Formula  System  Method  B-C internuclear distance across the new bond in the optimized product structure [angstrom]  H-C internuclear distance across the new bond in the optimized product structure [angstrom]
otherwise H-covered 4H-SiC(000-1)  reaction BH3(g) → BH2* + H* (dissociative adsorption) at two neighbouring top atoms (bare C and bare C), 0.98 nm² slab cell  r2SCAN+rVV10  1.53  1.10